Calculated properties

crystal; symmetry; system; method; remark; result
strontium- and silicon-codoped wurtzite AlN, with 8.33% and 8.33% of cation sites occupied, respectively; -; stress-free, one quasi-random Al40Sr4Si4N48 cell; r2SCAN+rVV10; -; "effective coordination number of aluminum 3.9; mean Al bond length 1.897 angstrom; effective coordination number of strontium 4.1; mean Sr bond length 2.345 angstrom; effective coordination number of silicon 3.9; mean Si bond length 1.789 angstrom"
GaInO4Zn; No. 10; Se-for-O substitution, with its cations ordered, on the O site with 2 Ga + 2 Zn neighbours at a mean 2.03 Å, net spin 0 μB at charge +2 and 1 μB at charge +1; r2SCAN meta-GGA; "one charge is never the lowest (negative U); one vibration describes it poorly; from an extrapolated curve; such values missed their lab check"; "SHR in charge state +2, from the geometry of charge state +1 31; SHR in charge state +1, from the geometry of charge state +2 110"
atomic Rh adsorbed on Rh(111); -; -; RPBE//rev-vdW-DF2; the same calculation in rev-vdW-DF2 missed its lab check; E_form relative to bulk Rh 1.36 eV
anatase TiO2 with 4 Al for Ti and 2 O vacancies in 8 formula units; -; lowest arrangement found, stress-free, space group P1, the ideal anatase cell's axes a ≤ b; DFT-LDA; "not checked against measurements; the anatase cell is probably only metastable; the anatase cell is partly reconstructed"; "a 3.361 angstrom; lattice parameter b 3.656 angstrom; unit cell parameter c 10.211 angstrom; unit-cell volume per formula unit (V/Z) 29.96 Å³; largest absolute difference between a cell angle and 90° 17.1 °"
wz-GaN with a cation-site Gd concentration of 25%; -; stress-free, one quasi-random Ga36Gd12N48 cell, single domain; r2SCAN meta-GGA; not checked against measurements; "elastic stiffness constant C11 251 GPa; elastic stiffness constant C12 123 GPa; elastic stiffness constant C13 111 GPa; elastic stiffness constant C33 253 GPa; elastic stiffness constant C44 67 GPa"
gaseous ReBr5⁻; -; anion of: rhenium pentabromide; ωB97M-V//ωB97X-D3(BJ); -; spin degeneracy of the electronic ground state 4
two-atom system of uncharged Cl and V in free space; -; lowest electronic state found, the interaction energy over the bare nuclei's repulsion; scalar-relativistic r2SCAN; "not checked against measurements; r2SCAN's free V atom has a configuration that isn't the lowest in CCSD(T)"; "V(r)/[Z₁Z₂e²/(4πε₀r)] at a separation of 0.8 Å 0.0259; V(r)/[Z₁Z₂e²/(4πε₀r)] at a separation of 0.9 Å 0.0177; V(r)/[Z₁Z₂e²/(4πε₀r)] at a separation of 1 Å 0.0123; V(r)/[Z₁Z₂e²/(4πε₀r)] at a separation of 1.1 Å 0.00892; V(r)/[Z₁Z₂e²/(4πε₀r)] at a separation of 1.2 Å 0.00624; V(r)/[Z₁Z₂e²/(4πε₀r)] at a separation of 1.3 Å 0.00417"
oxygen vacancy in amorphous In–Ga–Zn–O (In:Ga:Zn = 5:1:3); -; mean over samples, Fermi level at the conduction band minimum, against ½O2; HISS; "a learned potential made the glass; not checked against measurements"; sum of the lowest formation energy and the long-range migration barrier, charge +2 3.90 eV
AlRu; No. 221; (110) facet, 16.9 Å slab, relaxed in the 1×1 cell, cut between atomic planes 2.11 Å apart, with Ru and Al outermost on both sides; r2SCAN meta-GGA; r2SCAN probably overstates the clean faces' magnetism; workfunction 4.79 eV
RhSi; No. 62; hop of a host Rh atom into an adjacent Rh vacancy, 3.09 Å jump with fractional vector 0, -1, 0; r2SCAN meta-GGA; not checked against measurements; forward hop barrier 2.78 eV
surface reaction TaI5* + Si* → TaI4* + SiI* on the Si-terminated TaSi2(10-12) surface; -; -; rev-vdW-DF2; "a lower path, on which other bonds change too, may exist; the barrier may be far too high, as the path may not begin at the reactant's lowest pose"; "breaking Ta-I bond distance at the TS 4.80 angstrom; transition-state I–Si distance for the bond being formed 2.63 angstrom; transition-state imaginary-mode wavenumber with immobile slab atoms, sign dropped 22 cm-1; Bader charge on the adsorbate in the transition state (net) -0.49 e; ZPVE correction to the forward barrier height -0.01 eV"
gas-phase reaction As(nPr)3 → AsH(nPr)2 + propene; -; -; ωB97M(2)//PBE0-D3(BJ); not checked against measurements; reaction enthalpy at 298 K 101.7 kJ/mol
gaseous CoOI; -; name: iodooxocobalt; binary-encounter-Bethe (BEB) theory on Hartree-Fock orbitals with an ωB97M-V threshold; "not checked against measurements; its ionization threshold is unsure; Hartree-Fock's electronic state may differ from DFT's"; "electron-impact total ionization cross section (TICS) at 70 eV 9.15 Å²; electron-impact total ionization cross section (TICS) at 100 eV 8.78 Å²; electron-impact total ionization cross section (TICS) at 200 eV 7.04 Å²; electron-impact total ionization cross section (TICS) at 500 eV 4.31 Å²; electron-impact total ionization cross section (TICS) at 1000 eV 2.68 Å²"
non-crystalline In–Ga–Zn oxide with [In]:[Ga]:[Zn] = 1:1:4; -; "In atom (with a share of the trapped electrons; neighbours O at 2.13, 2.13 and 2.14 Å; nearest metal In at 2.76 Å; 3.46 Å from the defect) at interstitial H (charge -1; as a hydroxyl; nearest metals Zn at 2.4 Å, Zn at 2.4 Å, Ga at 3.1 Å, In at 3.4 Å and Ga at 3.4 Å)"; LAK on r2SCAN geometries; "such values missed their lab check, which had only other elements; a learned potential made the glass; metals trap two of the electrons, and in HSE06 such forms are almost never as stable as charge +1"; "C_Q (e²qQ/h) of ¹¹⁵In -366 MHz; electric field gradient asymmetry parameter 0.36"
Si(111) terminated with one H per outermost Si atom; -; etch step (*Si)3SiH + HCl(g) → (*Si)2SiHCl + *SiH (HCl breaking the Si-Si back bond), 1.15 nm² cell; r2SCAN+rVV10; not checked against measurements; "E_ads of the reactant prior to reaction (more negative = stronger binding) -0.12 eV; reaction energy with the separated reactants as the zero of energy 0.00 eV"
cyclo[CCCH(O)CHCH]* → CHCHCCCHO* on Mo(321); -; -; harmonic transition-state theory on rev-vdW-DF2; this method missed its lab check on barriers; "log10(kf/s⁻¹) at 200 °C 9.3; log10(kf/s⁻¹) at 300 °C 10.0; log10(kf/s⁻¹) at 400 °C 10.5; log10(k_rev/s⁻¹) at 300 °C 5.5"
isolated rhodium adatom on TiN(111) with NH groups filling all nitrogen sites of the next growth layer; -; unreacted with the surface; r2SCAN+rVV10; "this method missed its lab check; rests on an intact structure that is metastable against reacting with the surface; an idealized termination"; atomic binding energy to the surface, referenced to the atom in vacuum (positive if bound) 2.28 eV
the reaction Pt(CH3)2(cod)* → Pt(CH3)2* + cod* on Si-terminated PtSi(011) (axes b < a < c); -; cod: 1,5-cyclooctadiene; harmonic transition-state theory on r2SCAN+rVV10//rev-vdW-DF2; "the same calculation in rev-vdW-DF2 missed its lab check on barriers; it probably has a faster way to split; DFT didn't follow the whole path; the saddle is mainly another motion than the bond's breaking"; "log10(kf/s⁻¹) at 200 °C 2.4; log10(kf/s⁻¹) at 300 °C 4.5; log10(kf/s⁻¹) at 400 °C 6.0; log10 γ at 300 °C, γ = reaction probability per gas-surface collision 0.0"
gas-phase ion-pair formation e⁻ + BCl3(OMe2) → BCl3⁻ + Me2O⁺ + e⁻; -; -; B2GP-PLYP-D3(BJ)//ωB97X-D3(BJ); not checked against measurements; thermochemical threshold at 0 K 9.88 eV
OH⁻-induced splitting of Si(CH3)(OH)2-NHSiH3 (SiCN model cluster) at its Si–N bond under aqueous conditions; -; 3 further explicit waters, etchant at 1 mol/L, associative path; DLPNO-CCSD(T)/CBS//B3LYP-D4 plus ωB97M-V/SMD solvation; this method missed its lab check; "ΔG of the reactant complex vs. separated reactants (25 °C) 8.4 kJ/mol; ΔG‡(TS1) vs. separated reactants (Si–O formation, 25 °C) 56.7 kJ/mol; G_rel of the intermediate (adduct, 25 °C, separated reactants as reference) 38.3 kJ/mol; ΔG_TS2 (Si-N breaking + H transfer, T = 25 °C, relative to the free reactants) 70.2 kJ/mol; free energy of the product complex with respect to the isolated reactants at 25 °C -34.2 kJ/mol"
breakdown of CH3C(CH2)NC already adsorbed on Ni/Si-terminated NiSi(111) into CH3C(CH2)N* and adsorbed C; -; -; RPBE//rev-vdW-DF2; "the surface itself rearranges; the barrier may be far too high, as the path may not begin at the reactant's lowest pose"; barrier height from the adsorbed reactant to the transition state 1.17 eV
In-Ga-O in the amorphous phase (In:Ga at. ratio 3:1); -; "O atom (bonded to 3 In; to 4 In without the defect; 3.50 Å from the defect) at an O vacancy (charge +2; the missing O was bonded to 2 In and 1 Ga; nearest metals In at 2.4 Å, In at 2.5 Å, Ga at 3.0 Å, In at 3.2 Å and Ga at 3.4 Å)"; r2SCAN meta-GGA; "not checked against measurements; a learned potential made the glass; without the cell's charged background, about 0.2 eV higher per unit of positive charge; with the core hole its sign may differ"; "initial-state ΔBE(O 1s) vs. the O mean in the defect-free film -0.09 eV; initial-state O 1s core-level shift (CLS) from the same atom's binding energy in the pristine structure 0.12 eV"
(21-30)-plane 180° domain wall of wz-GaN; -; an IDB* with a kink every 2½ cells, whose step moves those kinks, at +2% biaxial strain across the polar axis; DFT (PBEsol); not checked against measurements; "domain wall formation energy (DWE) 320.4 mJ/m²; domain-wall motion barrier per unit wall area 172.2 mJ/m²; domain-to-domain polarization change, ΔP 253.0 μC/cm²"
Os; No. 194; I1-type BSF on (0001), under 3% compressive strain along the plane's normal, counting the work against that constant stress; PBEsol on r2SCAN geometries; not checked against measurements; fault energy per unit area 521 mJ/m²